Computed values

With DFT-PBEsol, we obtain for a Se$_{Br}$ center (6-fold site) in RbLiBr$_{2}$ [#129] (1-in-16 replacement) (remark: doubtful: the cell's symmetry or starting geometry may have kept it from a lower structure) a calculated max. energy gap near E$_{F}$ of 3.328 eV and a calculated ε(lowest unoccupied) − ε(highest occupied) of 0.000 eV.